Simulation summary

We ran LDA on r2SCAN+rVV10 geometries on the short-circuited Ti/wz-AlN/Ti heterostructure with all layers (0001)-oriented (8 cation planes thick, hcp Ti strained to fit the film, single domain) (remark: not checked against measurements; the electrode is strained by up to 5.9%; an interface reacted) and found that its E⊥ in the film (normal to the film plane, negative if opposing P) is 5.5 MV/cm.

We ran a collision-limit estimate on ωB97M-V//PBE0-D3(BJ) on the gas-phase reaction Cu(acac)(N2) → Cu(acac) + N2 (acac: acetylacetonato) (remark: not checked against measurements) and found that its maximum possible log10 k∞ at 200 °C, k∞ in s⁻¹ is 10.4, its maximum possible log10 k∞ at 300 °C, k∞ in s⁻¹ is 11.5 and its maximum possible log10 k∞ at 400 °C, k∞ in s⁻¹ is 12.3.

We ran DFT-HSE06 on interstitial O in amorphous InGaZnO4 of low density (4.75 g/cm³) (at a site where it rests at charge 0 as a peroxide ion, with O bonded to Ga at 1.90 Å, In at 2.28 Å, and O bonded to Zn at 2.15 Å, In at 2.25 Å, In at 2.26 Å, Fermi level at the conduction band minimum, against ½O2) (remark: a learned potential made the glass; not checked against measurements, and a related check on crystals missed; a single hole may be bound too weakly; one site in one model) and found that its defect formation energy, q = -1 is 0.16 eV.

We ran rev-vdW-DF2 on the band of the antisymmetric deformation of CH3 bonded to N (the lower in wavenumber of 2 such; one mode per cell) at the reacting site after the step O-Hf(C5H5)(NMe2)2* → O-HfH(C5H5)(NMe2)* + MeN=CH2 (earlier: HfCp(NMe2)3 binds at O-H and loses NMe2 as HNMe2) on hydroxylated (101) face of α-cristobalite SiO2 with 4.9 OH nm⁻² present as single silanols (cell covering 1.6 square nanometres) (remark: such values missed their lab check in r2SCAN+rVV10; the product may have lower forms) and found that its harm. freq. is 1390 cm⁻¹.

When the coincidence interface of Al3Sc(111) with Si-terminated 3C-SiC(111) (4:13 coincidence cell, rotation angle 13.9°, SiC strained by 4.1% and 4.1%) is calculated with DFT-r2SCAN (remark: an idealized interface; the partner is strained, as a thick film wouldn't be), the shortest Al–C interatomic distance across the interface is 3.12 Å, the shortest Al–Si interatomic distance across the interface is 2.53 Å, the shortest Sc–C interatomic distance across the interface is 3.06 Å and the shortest Sc–Si interatomic distance across the interface is 2.69 Å.

We ran optB86b-vdW on r2SCAN geometries on ruthenium on the carbon site (Ru_C) in CTa (space group Fm-3m) (remark: not checked against measurements) and found that its dissolution energy of Ru with bulk Ru and diamond as reference states is 5.47 eV.

When the gas-phase reaction Al(CH2CHCH2)I2 → AlI + CH2CHCH2I is calculated with optB88-vdW//PBE0-D3(BJ) (remark: not checked against measurements), the reaction enthalpy ΔrH at T = 298 K is 225.6 kJ/mol.

We ran DFT-r2SCAN on O vacancy near the amorphous HfO2/amorphous InGaZnO4 interface (0.8 Å into the amorphous InGaZnO4 from interface 1, total charge +1, reaction: H in the O vacancy → the vacancy + H on a nearby anion) (remark: one path at one site in one model; may include a change elsewhere in the stack; not checked against measurements) and found that its ETS − EIS is 0.86 eV, its energy of the transition state relative to the final state is 0.96 eV and its energy change of the reaction (products minus reactants) is -0.10 eV.